DFT results

Calculations on the gas-phase dissociative ionization e⁻ + TeMe(SiH3) → Te(SiH3) + CH3⁺ + 2 e⁻ with CCSD(T)//ωB97X-D3(BJ) (remark: not checked against measurements) yield a thermodynamic energy threshold E_thr at 0 K of 11.98 eV.
Calculations on the SiCl(NH2)2 + Cl⁻ channel of DEA to gaseous SiCl2(NH2)2 with B2GP-PLYP-D3(BJ)//ωB97X-D3(BJ) (remark: not checked against measurements) yield a thermodynamic energy threshold E_thr at 0 K of 1.37 eV.
Calculations on the gas-phase reaction e + AsF2 → AsF + F⁺ + 2e with PBE0-D3(BJ)//ωB97X-D3(BJ) (remark: not checked against measurements) yield a thermodynamic energy threshold E_thr at 0 K of 21.91 eV.
Calculations on the gas-phase dissociative electron attachment e⁻ + Mg(NMe2) → Mg + NMe2⁻ with CCSD(T)//ωB97X-D3(BJ) (remark: not checked against measurements) yield a thermodynamic energy threshold E_thr at 0 K of 0.80 eV.
With r²SCAN-D4//ωB97X-D3(BJ), we obtain for the gas-phase ion-pair formation e⁻ + iPr-fmd → (CH3)2CHNCHNC(CH3)2⁺ + H⁻ + e⁻ (parent molecule: the neutral radical of the N,N'-diisopropylformamidinato ligand) (remark: not checked against measurements) a thermodynamic energy threshold E_thr at 0 K of 8.65 eV.
With PBE0-D3(BJ)//ωB97X-D3(BJ), we obtain for the gas-phase reaction e + HfH → H⁺ + Hf + 2e (remark: not checked against measurements; an atom's spin-orbit lowering may be too small) a thermodynamic energy threshold E_thr at 0 K of 16.29 eV.
Calculations on the gas-phase dissociative ionization e⁻ + Zr(MeCp)2Me → Zr(MeCp)Me⁺ + MeCp + 2 e⁻ with PBE0-D3(BJ)//ωB97X-D3(BJ) (remark: not checked against measurements) yield a thermodynamic energy threshold E_thr at 0 K of 10.17 eV.
Calculations on the gas-phase dissociative electron attachment e⁻ + ZrCp(NH2)3 → Zr(NH2)3⁻ + Cp with B2GP-PLYP-D3(BJ)//ωB97X-D3(BJ) (remark: not checked against measurements) yield a thermodynamic energy threshold E_thr at 0 K of 4.08 eV.